{"formula": "Co2UGe2", "sg": "I4/mmm, no. 139", "case": "+2.4% equibiaxial strain in (001)", "xc": "r²SCAN", "DOS near E_F (about ±0.2 eV) [states/eV per atom]": 1.156, "spin polarisation in the vicinity of the Fermi level [%]": 47.72, "largest single-site spin moment (m_max) [μB]": 2.250}
{"formula": "6R-tantalum(IV) selenide", "sg": "R3m, no. 160", "case": "uniaxial [11-20] strain of -0.5%", "xc": "rVV10", "DOS near E_F (about ±0.2 eV) [states/eV per atom]": 0.664, "elastic strain energy [meV atom⁻¹]": 0.228, "uniaxial stress (+ tensile, − compressive) [GPa]": -0.621}